{"compound": "interstitial Ni in amorphous TiSi2O6", "system": "charge +2, mean over cells' lowest sites", "method": "r²SCAN", "remark": "a learned potential made the glass", "Bader charge on the Ni atom [e]": 1.33, "M_tot [μ_B]": 2}
{"compound": "tantalum diboride (TaB2)", "space_group": "P6/mmm, No. 191", "system": "Ni diffusion by exchange with a vacancy, on Ta's site, paired with a vacancy of Ta", "method": "r²SCAN", "QTAIM (Bader) net atomic charge of Ni at the saddle point [e]": 0.05, "μ(Ni) at the transition state [μ_B]": 0, "defect relaxation volume in the saddle-point configuration [Å³]": 0.7, "shortest Ni-B interatomic distance at the saddle point [angstrom]": 2.04, "shortest Ni-Ta interatomic distance at the saddle point [angstrom]": 2.53}